compound & space group & theory & ΔE(VB1–VB2) [eV] \\
\hline
orthorhombic Rb2HgBrCl3 & Immm, no. 71 & r2SCAN+rVV10 & 0.46 \\
orthorhombic La3AsO7 & Cmcm, no. 63 & r2SCAN & 0.04 \\
trigonal Rb3NaBe2F8 & P-3m1, no. 164 & r2SCAN & 0.00 \\
triclinic CsYGe2Cl8 & P-1, no. 2 & r2SCAN+rVV10 & 0.01 \\
hexagonal YAl3C3 & P6_3/mmc, no. 194 & r2SCAN & 0.19 \\
BiTiSbO6 & P312 & r2SCAN & 1.20 \\
orthorhombic Sr2H3F & Pmc2_1, no. 26 & r2SCAN & 0.00 \\
trigonal Rb3CaSn2Br9 & P-3m1, no. 164 & r2SCAN+rVV10 & 1.85 \\